When GeSc2Te4(100) (I-4m2) (8.9 Å film) is calculated with PBE, the surface energy is 0.22 J m-2.
We ran PBE+U on the (001) surface of NiWO4 (P2/c) (4.9 Å film) (remark: doubtful: it includes the strain energy of another functional's geometry) and found that its surface energy is 1.06 J m-2.